First-principles data

wurtzite aluminum nitride, complex formed by the N self-interstitial and Zr on the Al site, charge +1, spin 1/2, about C1 symmetry, nucleus: N with 4 Al at 1.86 to 1.90 Å, 3.73 Å from the atom with the most spin; r2SCAN on HSE06 geometries; ¹⁴N nuclear quadrupole coupling constant -0.54 MHz; integrated spin magnetization in the atom's Voronoi volume 0.028 electrons
β-silicon nitride, Re on the Si site, charge 0, spin 1/2, about Cs symmetry, nucleus: N with 2 Si at 1.70 to 1.72 Å and 1 Re at 1.89 Å, 1.89 Å from the atom with the most spin; r2SCAN on HSE06 geometries; ¹⁴N nuclear quadrupole coupling constant 0.82 MHz; integrated spin magnetization in the atom's Voronoi volume 0.005 electrons
wurtzite gallium nitride (space group P6<sub>3</sub>mc), Co on the Ga site, charge +1, spin 5/2, about C3v symmetry, nucleus: N with 1 Co at 1.91 Å and 3 Ga at 1.98 to 1.99 Å, 1.91 Å from the atom with the most spin, mean of 3 alike; r2SCAN on HSE06 geometries; ¹⁴N nuclear quadrupole coupling constant -0.08 MHz; integrated spin magnetization in the atom's Voronoi volume 0.354 electrons
sinoite (disilicon dinitride oxide), vanadium on the Si site, charge -1, spin 1, about C1 symmetry, nucleus: N with 2 Si at 1.67 Å and 1 V at 1.95 Å, 1.95 Å from the atom with the most spin; r2SCAN on HSE06 geometries (remark: the sign means little, as η is near 1); ¹⁴N nuclear quadrupole coupling constant -1.16 MHz
BN (boron nitride) (space group F-43m), complex formed by a B vacancy defect and C on the B site, charge +1, spin 3/2, about Cs symmetry, nucleus: N with 3 B at 1.53 Å, with the most spin; r2SCAN on HSE06 geometries; ¹⁴N nuclear quadrupole coupling constant 2.67 MHz; integrated spin magnetization in the atom's Voronoi volume 0.668 electrons